Simulation summary

compound & symmetry & system & functional & remark & Fermi contact term for ⁶⁹Ga [MHz] & ⁶⁹Ga anisotropic hyperfine parameter b (A∥ = a + 2b) [MHz] \\
\hline
wurtzite GaN & P63mc & interstitial H, charge 0, spin 1/2, about C3v symmetry, nucleus: Ga with 4 N at 1.94 to 1.95 Å, 4.06 Å from the atom with the most spin, mean of 3 alike & r2SCAN on HSE06 geometries & this charge is never the stable one; the isotropic part lacks core polarization; in a test radical the isotropic part was over 25% off the all-electron value & 91.2 & 7.06 \\